DFT results

amorphous In-Ga-Zn oxide (In:Ga:Zn = 4:2:3), O atom (bonded to 3 In; 1.78 Å from the defect) at interstitial H (charge +1; as a hydroxyl; nearest metals Zn at 2.3 Å, Zn at 2.4 Å, Zn at 2.8 Å, In at 2.9 Å and Zn at 2.9 Å)
functional: r2SCAN meta-GGA
remark: such values missed their lab check; a learned potential made the glass
¹⁷O C_Q: 2.95 MHz
EFG asymmetry parameter η: 0.69

a Si dangling bond (backed by three Si) near the interface of HfO2 on Si(001), 0.7 Å into the Si from interface 2, the lower (001) face of Si against HfO2, total charge 0, reaction: Si• + H2O → Si-OH + H
functional: r²SCAN+rVV10
remark: one path at one site in one model; the released atom ends up bonded, not free; an end point may not be fully relaxed; not checked against measurements
E_IS relative to neutral DB + H2O(g): -1.06 eV